Q: What does HSE give for In5P2Sb3 in I-4m2?
A: The calculated E_g^dir is 0.312 eV.

Q: What does GFN1-xTB (tight binding) give for ST12 Ge?
A: The calculated E_g^dir is 0.532 eV.